hybrid DFT (HSE06) predicts that CrBa3O5 in I4/mcm has a magnitude of the largest Cr magnetic moment within atomic spheres of 1.51 Bohr magnetons.
hybrid DFT (HSE06) gives FeCd2I6 in C2/m a magnitude of the largest Fe magnetic moment within atomic spheres of 3.67 Bohr magnetons.